Simulation summary

Ga₂Mg₈Si (space group C2/m) / DFT (r2SCAN) / free-carrier plasma frequency: 5.13 eV / Fermi velocity vF (rms): 8.66 ×10⁵ m/s / product of electrical resistivity ρ and carrier mean free path λ: 17.1 ×10⁻¹⁶ Ω m² / plasma frequency along the direction where it is lowest: 4.76 eV / plasma frequency along the direction where it is highest: 5.59 eV / product of resistivity and electron mean free path along the most favourable axis: 14.6 ×10⁻¹⁶ Ω m²
Co₆FeMo (space group P4/mmm) / DFT (r2SCAN) / free-carrier plasma frequency: 3.88 eV / Fermi velocity vF (rms): 2.62 ×10⁵ m/s / product of electrical resistivity ρ and carrier mean free path λ: 10.2 ×10⁻¹⁶ Ω m² / plasma frequency along the direction where it is lowest: 3.80 eV / plasma frequency along the direction where it is highest: 4.03 eV / product of resistivity and electron mean free path along the most favourable axis: 9.33 ×10⁻¹⁶ Ω m²
Ga₂Au₂HfSc (space group P6̄m2) / DFT (r2SCAN) / free-carrier plasma frequency: 3.47 eV / Fermi velocity vF (rms): 4.08 ×10⁵ m/s / product of electrical resistivity ρ and carrier mean free path λ: 19.3 ×10⁻¹⁶ Ω m² / plasma frequency along the direction where it is lowest: 3.13 eV / plasma frequency along the direction where it is highest: 4.05 eV / product of resistivity and electron mean free path along the most favourable axis: 13.2 ×10⁻¹⁶ Ω m²
germanium phosphide (GeP) (space group P3̄m1) / r2SCAN+rVV10 / free-carrier plasma frequency: 0.43 eV / Fermi velocity vF (rms): 2.60 ×10⁵ m/s / product of electrical resistivity ρ and carrier mean free path λ: 761 ×10⁻¹⁶ Ω m² / plasma frequency along the direction where it is lowest: 0.32 eV / plasma frequency along the direction where it is highest: 0.60 eV / product of resistivity and electron mean free path along the most favourable axis: 458 ×10⁻¹⁶ Ω m²
PtRh₅Cr₆ (space group Immm) / DFT (r2SCAN) / free-carrier plasma frequency: 4.66 eV / Fermi velocity vF (rms): 3.31 ×10⁵ m/s / product of electrical resistivity ρ and carrier mean free path λ: 8.32 ×10⁻¹⁶ Ω m² / plasma frequency along the direction where it is lowest: 4.50 eV / plasma frequency along the direction where it is highest: 4.77 eV / product of resistivity and electron mean free path along the most favourable axis: 7.74 ×10⁻¹⁶ Ω m²
PtPd₃Ca₆ (space group P2₁/m) / DFT (r2SCAN) / free-carrier plasma frequency: 2.40 eV / Fermi velocity vF (rms): 3.84 ×10⁵ m/s / product of electrical resistivity ρ and carrier mean free path λ: 35.2 ×10⁻¹⁶ Ω m² / plasma frequency along the direction where it is lowest: 1.98 eV / plasma frequency along the direction where it is highest: 2.59 eV / product of resistivity and electron mean free path along the most favourable axis: 29.4 ×10⁻¹⁶ Ω m²
GaHf₄P (space group I422) / DFT (r2SCAN) / free-carrier plasma frequency: 3.27 eV / Fermi velocity vF (rms): 4.17 ×10⁵ m/s / product of electrical resistivity ρ and carrier mean free path λ: 21.1 ×10⁻¹⁶ Ω m² / plasma frequency along the direction where it is lowest: 2.73 eV / plasma frequency along the direction where it is highest: 4.15 eV / product of resistivity and electron mean free path along the most favourable axis: 13.4 ×10⁻¹⁶ Ω m²
Bi₈Pt₃Co (space group P2/m) / r2SCAN+rVV10 / free-carrier plasma frequency: 3.82 eV / Fermi velocity vF (rms): 6.64 ×10⁵ m/s / product of electrical resistivity ρ and carrier mean free path λ: 24.1 ×10⁻¹⁶ Ω m² / plasma frequency along the direction where it is lowest: 3.24 eV / plasma frequency along the direction where it is highest: 4.42 eV / product of resistivity and electron mean free path along the most favourable axis: 17.9 ×10⁻¹⁶ Ω m²